First-principles data

We ran r2SCAN on tetragonal Sc2CuGa2 (P4/mbm) and found that its number of 4p electrons per gallium atom in filled states is 2.6 and its band center ε_4p − EF of occupied Ga states is -2.38 eV.